Computed values

1. hydroxylated hexagonal La2O3(0001), with 10.0 OH per nm², Hf atom (in C4H13HfN2O; bonded to O and 2 N, and to 3 O of the surface) of the adsorbed product of the step O-Hf(NMe2)3* + H2O → O-Hf(NMe2)2(OH)* + HNMe2 (earlier: Hf(NMe2)4 binds at O-H and loses NMe2 as HNMe2), coverage 0.83 per nm²: r2SCAN ΔSCF on r2SCAN+rVV10 geometries (remark: its lab check passed, but had no case like this; one of several forms of this termination; the surface is metastable, as it has a lower form; its calibration, in a metal, may not carry over; the product may have lower forms; a little less sure, as it converged slowly; less sure for a transition metal in a compound) core-level Hf 4f7/2 binding energy (from the vacuum level of the adsorbate-free surface, calibrated to one measured line) 18.88 eV
2. clean monoclinic HfO2(-111) surface, surface Hf atom (bonded to 6 O, and to F of the adsorbate; 1.1 Å below the adsorbate-free surface's top heavy atom) beside intact adsorbed ClF3, at a coverage of 0.76/nm²: HSE06 ΔSCF on r2SCAN+rVV10 geometries (remark: its lab check passed, but had no case like this; its calibration, in a metal, may not carry over; at best metastable, as a reacted form is lower; less sure for a transition metal in a compound) core-level Hf 4f7/2 binding energy (from the vacuum level of the adsorbate-free surface, calibrated to one measured line) 21.85 eV
3. F- and NH-terminated amorphous Si3N4 (4.3 and 4.3 per nm², respectively), Hf atom (bonded to 4 Cl, and to N of the surface) of intact adsorbed HfCl4, at a coverage of 0.86/nm²: PBEsol ΔSCF on r2SCAN+rVV10 geometries (remark: its lab check passed, but had no case like this; one small patch, and a learned potential made the glass; the surface is metastable, as it has a lower form; its calibration, in a metal, may not carry over; less sure for a transition metal in a compound) core-level Hf 4f7/2 binding energy (from the vacuum level of the adsorbate-free surface, calibrated to one measured line) 21.89 eV
4. α-quartz SiO2(10-10) with 7.6 vicinal silanols per nm², Hf atom (bonded to 4 Cl, and to O of the surface) of intact adsorbed HfCl4, coverage 0.76 per nm²: PBEsol ΔSCF on r2SCAN+rVV10 geometries (remark: its lab check passed, but had no case like this; its calibration, in a metal, may not carry over; less sure for a transition metal in a compound) core-level Hf 4f7/2 binding energy (from the vacuum level of the adsorbate-free surface, calibrated to one measured line) 22.87 eV
5. bare, distorted (100) surface of cubic TaN, Hf atom (bonded to 4 N, and to N of the surface) of intact adsorbed Hf(NEtMe)4, at a coverage of 0.65/nm²: PBEsol ΔSCF on r2SCAN+rVV10 geometries (remark: its lab check passed, but had no case like this; the thin slab distorts; the surface is metastable, as it has a lower form; the slab is probably too thin, so it may be 0.4 eV off; its calibration, in a metal, may not carry over; less sure for a transition metal in a compound) core-level Hf 4f7/2 binding energy (from the Fermi level, calibrated to one measured line) 15.60 eV
6. amorphous Si2N2O with 1.7 NH2, 3.4 OH and 3.4 NH per nm², Hf atom (bonded to 4 Br, and to 2 N of the surface) of intact adsorbed HfBr4, coverage 0.85 per nm²: PBEsol ΔSCF on r2SCAN+rVV10 geometries (remark: its lab check passed, but had no case like this; one small patch, and a learned potential made the glass; the surface is metastable, as it has a lower form; its calibration, in a metal, may not carry over; less sure for a transition metal in a compound) core-level Hf 4f7/2 binding energy (from the vacuum level of the adsorbate-free surface, calibrated to one measured line) 21.68 eV
7. bare (10-10) face of AlN, Hf atom (bonded to 4 N, and to 2 N of the surface) of intact adsorbed Hf(NEtMe)4, at a coverage of 0.59/nm²: r2SCAN ΔSCF on r2SCAN+rVV10 geometries (remark: its lab check passed, but had no case like this; partly dissociated, with a bond stretched by over 18%; its calibration, in a metal, may not carry over; at best metastable, as a reacted form is lower; less sure for a transition metal in a compound) core-level Hf 4f7/2 binding energy (from the vacuum level of the adsorbate-free surface, calibrated to one measured line) 21.67 eV
8. hydroxylated monoclinic ZrO2(-111) surface (4.5 bridging OH/nm²), Hf atom (in Cl2Hf; bonded to 2 Cl, and to 4 O of the surface) of the adsorbed product of the step O-H* + O-HfCl3* → (O)2HfCl2* + HCl (earlier: HfCl4 binds at O-H and loses Cl as HCl), at a coverage of 0.75/nm²: PBEsol ΔSCF on r2SCAN+rVV10 geometries (remark: its lab check passed, but had no case like this; its calibration, in a metal, may not carry over; the product may have lower forms; less sure for a transition metal in a compound) core-level Hf 4f7/2 binding energy (from the vacuum level of the adsorbate-free surface, calibrated to one measured line) 20.17 eV